First-principles data

Crystal, Symmetry, Functional, Remark, Result, expt.
monoclinic CrAl35As18P18, Pm, r2SCANh, the magnetic order is undecided, maximum magnetic moment on an individual atom 2.95 μB; saturation magnetization 0.02 T, -
CaFe2SiC, Cmcm, r2SCAN, -, "maximum magnetic moment on an individual atom 1.65 μB; saturation magnetization 0.00 T; spin polarization ratio at the Fermi energy (absolute value) 0.00 %; lowest energy among non-FM spin configurations, referenced to FM -30 meV per magnetic atom", -
monoclinic Ca7FeTa32O88, C2, r2SCAN, the magnetic order is undecided, maximum magnetic moment on an individual atom 3.34 μB; saturation magnetization 0.03 T, -
D03-ordered triiron aluminide, -, r2SCAN, -, "maximum magnetic moment on an individual atom 2.64 μB; saturation magnetization 1.79 T; spin polarization ratio at the Fermi energy (absolute value) 70 %; lowest energy among non-FM spin configurations, referenced to FM 120 meV per magnetic atom", "ordered moment 2.2 μB (for Fe, Fe_I site with eight Fe neighbours, ordered compound), saturation magnetisation 1.4 T"
perovskite thulium nickelate, Pnma, r2SCAN, 4f moments left out, "maximum magnetic moment on an individual atom 1.32 μB; saturation magnetization 0.23 T; lowest energy among non-FM spin configurations, referenced to FM 12 meV per magnetic atom", -
orthorhombic Y2CuO4, Cmce, r2SCAN, -, maximum magnetic moment on an individual atom 0.50 μB; saturation magnetization 0.00 T, -
hexagonal MnAl5, P-62m, r2SCAN, -, "maximum magnetic moment on an individual atom 2.89 μB; saturation magnetization 0.00 T; spin polarization ratio at the Fermi energy (absolute value) 0.00 %; lowest energy among non-FM spin configurations, referenced to FM -199 meV per magnetic atom", -
hexagonal Ti2NiAl3, P63/mmc, r2SCAN, -, "maximum magnetic moment on an individual atom 0.91 μB; saturation magnetization 0.33 T; spin polarization ratio at the Fermi energy (absolute value) 31 %; lowest energy among non-FM spin configurations, referenced to FM 24 meV per magnetic atom", -
rhombohedral MgNi7C32O32, R3, r2SCAN+rVV10, the magnetic order is undecided, maximum magnetic moment on an individual atom 0.06 μB; saturation magnetization 0.02 T; spin polarization ratio at the Fermi energy (absolute value) 100 %, -
trigonal RhPd2, P-3m1, r2SCAN, -, "maximum magnetic moment on an individual atom 1.19 μB; saturation magnetization 0.55 T; spin polarization ratio at the Fermi energy (absolute value) 32 %; lowest energy among non-FM spin configurations, referenced to FM 22 meV per magnetic atom", -
monoclinic Sr7CaTi6Ir2O24, P2, HSE06, -, "maximum magnetic moment on an individual atom 0.46 μB; saturation magnetization 0.00 T; lowest energy among non-FM spin configurations, referenced to FM -21 meV per magnetic atom", -
PrFe3(BO3)4, R32, r2SCAN+U, 4f moments left out, "maximum magnetic moment on an individual atom 4.03 μB; saturation magnetization 0.00 T; lowest energy among non-FM spin configurations, referenced to FM -19 meV per magnetic atom", -